At the HSE06 level, a platinum substitutional on iridium (12-fold site) in Y₂HfIr₃ [P4/mmm] (1 out of 27) shows a substitution energy E_sub of -0.69 eV.

At the MACE-MPA-0 (machine-learned potential) level, a tin substitutional on silicon in MgScAu₂Si₂ [Amm2] (1 out of 8) shows a substitution energy E_sub of 0.47 eV.

According to vdW-DF2, I substituting for S in 1T-TiS2 [P-3m1] (1 in 18) (remark: doubtful: it includes the strain energy of another functional's geometry) has a substitution energy E_sub of 0.44 eV.

According to r2SCAN, a rhenium substitutional on aluminum in chalcopyrite copper aluminum ditelluride (1 out of 8) has a substitution energy E_sub of 3.87 eV.